First-principles data

r2SCAN-D4//ωB97X-D3(BJ) run on gas-phase dissociative electron attachment e⁻ + (SiMeCl2)2 → CH3SiCl2SiCl2CH2 + H⁻, parent molecule: 1,1,2,2-tetrachloro-1,2-dimethyldisilane (remark: not checked against measurements) finished: thermochemical threshold E_th(0 K) = 3.46 eV
r2SCAN run on GaAs (F-43m) at a substitutional N doping level of 6.9×10²⁰ cm⁻³ (As-site dopant fraction x = 3.12%), regularly spaced neutral dopants, constrained to the pristine r2SCAN cell, no SO coupling (remark: not checked against measurements) finished: ΔE_V on doping (host-core aligned) = -0.037 eV, valence-band-edge spectral weight after doping = 95 %, N contribution to the valence band maximum = 1.4 %, conduction-band shift ΔE_c relative to the undoped crystal, aligned at the host cores = -0.566 eV, unfolded spectral weight of the conduction band minimum = 58 %, N character at the bottom of the conduction band = 5.4 %
RPBE//rev-vdW-DF2 run on SiF3I adsorbed on Ru/Si-terminated CsCl-type RuSi(110) (remark: the same calculation in rev-vdW-DF2 missed its lab check) finished: E_ads (negative if bound) = 0.22 eV, formation energy ΔE_f with respect to gaseous HF, SiH4, HI and H2 = -3.76 eV
RPBE//rev-vdW-DF2 run on the reaction SiICH3* → CH3* + SiI* on Si-terminated tetragonal MoSi2(112) (remark: the surface itself rearranges) finished: forward barrier E_a,fwd, referenced to the adsorbed reactant = 1.25 eV
LDA run on HfO2 in the centrosymmetric, antipolar orthorhombic Pbca structure, +2% biaxial strain relative to the polar phase's (111) plane, lowest-energy orientation for this phase (remark: not checked against measurements) finished: shortest pseudocubic lattice parameter = 5.004 Å, intermediate edge length of the pseudocubic cell = 5.037 Å, max(a_pc, b_pc, c_pc) = 5.220 Å
r2SCAN+rVV10 on rescaled r2SCAN geometries run on TiSi2 (No. 70), oxygen interstitial, O at its most stable position, relative to O2 gas (remark: not checked against measurements) finished: solution energy without ZPE correction = -1.14 eV, impurity solution energy after r2SCAN zero-point correction = -1.11 eV
HSE06 on r2SCAN+rVV10 geometries run on polar orthorhombic (Pca21) HfO2 with uncompensated vacancies on 3.12% of the O sites, (001) film at 0% biaxial strain, Hf32O62 cell, uniform polarization reversal with oxygen crossing the cation planes, through Pbcm finished: theoretical band gap (at the transition state) = 2.68 eV
rev-vdW-DF2 run on saddle-point configuration for an inward H hop at the Mo(110) surface, the most weakly bound atom of an adsorbed layer of 14.3 H atoms/nm² (8 per cell), with the others left on the surface, between its most stable site up to 2.15 Å deep and that 2.15 to 4.3 Å deep finished: maximal host-lattice displacement u_max produced jointly by all H atoms in the cell = 0.13 Å, energy cost of the host-lattice distortion caused by all H atoms in the cell together = 0.48 eV
PBEsol run on LuPdGa (Pnma), r2SCAN structure, axes b < a < c finished: ballistic-limit conductance per cross-sectional area, current crossing the (001) plane = 0.404 ×10¹⁵ S/m², ballistic-limit conductance per cross-sectional area, current crossing the (100) plane = 0.610 ×10¹⁵ S/m², ballistic-limit conductance per cross-sectional area, current crossing the (010) plane = 0.570 ×10¹⁵ S/m², ballistic-limit conductance per cross-sectional area, current crossing the (110) plane = 0.619 ×10¹⁵ S/m², ballistic-limit conductance per cross-sectional area, current crossing the (101) plane = 0.553 ×10¹⁵ S/m², ballistic-limit conductance per cross-sectional area, current crossing the (011) plane = 0.535 ×10¹⁵ S/m²
LAK ΔSCF on r2SCAN geometries run on TiN(001)/amorphous HfO2/TiN(001), O atom (bonded to 3 Hf at 2.06 to 2.07 Å; 4.1 Å into the amorphous HfO2 from the electrode's outer plane) in a stack (remark: atoms' shifts narrowly missed their lab check; one small model of the interface; the stack has a lower, rebuilt form; the oxide's binding energies are probably too high) finished: BE(O 1s) from the Fermi level after calibration against a single measured line = 531.35 eV
ωB97X-D3(BJ) run on gaseous GeCl3(SMe), name: trichloro(methanethiolato)germane finished: largest angle subtended at Ge by Cl and S = 112 deg
HSE06 (partly with r2SCAN force constants) + T-matrix and Boltzmann transport run on monoclinic ZrO2 (P21/c), Al on Zr's site, charge -1, no free-carrier scattering, 1e20 defects/cm³, 300 K, relaxation-time approximation (remark: the same calculation in r2SCAN missed its lab check on dopants that give free carriers; the defect's scattering is probably a little low; the host's anharmonic force constants fit less well than usual) finished: frequency below which phonons contribute 50% of κ_L = 2.6 THz, phonon MFP at 50% thermal conductivity accumulation = 30 nm